211 MAX phase AlZr2C by DFT-r2SCAN → elastic stiffness c33 240.8 GPa, elastic stiffness c44 96.56 GPa, Poisson's ratio (Voigt–Reuss–Hill average) 0.197, longitudinal wave speed c_L in a polycrystal 7.059 km/s, v_t (polycrystal) 4.334 km/s, Debye temperature from elastic constants 549.7 K
MnRbP [P4/nmm] by rev-vdW-DF2 (remark: doubtful: this method may have relaxed the cell to another structure than the given one) → volume per atom 28.3 A^3/atom
MnZrGe [I4/mmm] by DFT-PBEsol → electronic density of states near the Fermi level (within about 0.2 eV) 0.724 states/eV per atom, spin polarization near E_F 26.39 %, largest local spin magnetic moment μ_spin 1.900 μ_B, MCA energy (positive for easy-axis anisotropy) 0.102 meV atom⁻¹, K_MCA (> 0 for an easy axis) 1.032 MJ/m³, orbital moment m_orb of the most strongly magnetic element 0.015 μ_B
La6GeTe3S2 [C2/m], +2.4% uniaxial strain along [010], other dimensions held by DFT-r2SCAN → average nearest-neighbor distance ⟨d_NN⟩ 3.069 Å, shortest La nearest-neighbour distance 2.994 Å, distance from La to its farthest first-shell neighbor 3.325 Å
Pb5S2SeTe2 [I4mm], +1% biaxial strain in the (110) plane by DFT-HSE06 → calculated E_g 1.09 eV
BiMgTlI6 [P312] by DFT (LDA) (remark: doubtful: it includes the strain energy of another functional's geometry) → formation energy from the elements -0.99 eV/atom
WY6S12 [R-3], (0001) biaxial strain, ε = -0.8% by MACE-MPA-0 (machine-learned potential) → volume per atom 23.2 A^3/atom
U4Te3O4 [I4/mmm], uniaxial ε_[001] = +4.5%, ε_⊥ = 0 by MACE-MPA-0 (machine-learned potential) → E_strain 5.959 meV atom⁻¹, uniaxial stress (+ tensile, − compressive) -0.891 GPa
VTiZrN3 [P3m1] by PET-OMat-S (machine-learned potential) (remark: without LO-TO splitting) → highest phonon wavenumber at q = 0 (without LO–TO splitting) 564 cm-1
Au3Pd4V [Fmmm], -3% (001) biaxial strain, out-of-plane dimension fixed by DFT-r2SCAN → average nearest-neighbor distance ⟨d_NN⟩ 2.715 Å, shortest V nearest-neighbour distance 2.701 Å, distance from V to its farthest first-shell neighbor 2.761 Å
La5As4Bi [I4/mmm] by DFT-r2SCAN → electronic density of states near the Fermi level (within about 0.2 eV) 0.058 states/eV per atom
BeMg2SeTe2 [Imm2] by HSE06+BSE → median optical excitation energy 5.057 eV
In5CoHf [P4/mmm] by PET-OMat-S (machine-learned potential) → elastic stiffness c44 30.02 GPa, Poisson's ratio (Voigt–Reuss–Hill average) 0.332, longitudinal wave speed c_L in a polycrystal 3.578 km/s, v_t (polycrystal) 1.797 km/s, Debye temperature from elastic constants 216.3 K
Ag2CuIn [P3m1] by SCAN → volume per atom 17.1 A^3/atom
Zr5Rh4Co [P4/mmm] by PET-OMat-S (machine-learned potential) → lowest Γ-point phonon frequency excluding acoustic modes (imaginary reported as negative) 36.14 cm-1
MgCuAgSiSe4 [I-4] by DFT-PBEsol → E_onset (α = 10 μm⁻¹) 1.994 eV, optical reflectivity at a wavelength of 589 nm 29.57 %, real part of the complex refractive index at 589 nm 3.268, k (589 nm) 0.587, real part of the complex refractive index at 193 nm 2.124, k (193 nm) 2.011
SnLu2O [P4/nmm], uniaxially strained by +1.5% along [110] by DFT-PBEsol → volume per atom 20.3 A^3/atom
C5H10N2Te2 [C2/c], under 4 GPa by rVV10 → hole conductivity effective mass (directional harmonic mean) 0.814 m_0
CrPdSe4 [P2/m], spin-paired calculation by mBEEF (remark: doubtful: it includes the strain energy of another functional's geometry) → total energy with respect to the ferromagnetically initialized calculation 1710 meV per Cr atom
Heusler SnMnCu2, moments at tetrahedral angles by DFT-PBEsol (remark: doubtful) → E − E(FM start) 55.60 meV per Mn atom
PtHgF6 [R-3] by SevenNet-l3i5+D3(BJ) (machine-learned potential) → volume per atom 14.4 A^3/atom
alpha-WB [I41/amd] by DFT-r2SCAN → elastic stiffness c33 616.1 GPa, elastic stiffness c44 243.4 GPa, Poisson's ratio (Voigt–Reuss–Hill average) 0.245, longitudinal wave speed c_L in a polycrystal 6.482 km/s, v_t (polycrystal) 3.766 km/s, Debye temperature from elastic constants 571.1 K; vs experiment: Debye temperature = 391 K (calorimetric, low-temperature specific heat)
In2Cu2PtCoZr2 [P-4m2] by DFT-PBEsol → volume per atom 16.2 A^3/atom
Cu2Au3 [R-3m], at the lattice parameters of Pd3Cu2 by DFT-r2SCAN → electronic density of states near the Fermi level (within about 0.2 eV) 0.268 states/eV per atom, modulus of rigidity (Hill average) 55.49 GPa, modulus of elasticity (Hill average) 156.3 GPa, elastic stiffness c11 410.3 GPa, elastic stiffness c12 258.4 GPa, elastic stiffness c13 213.9 GPa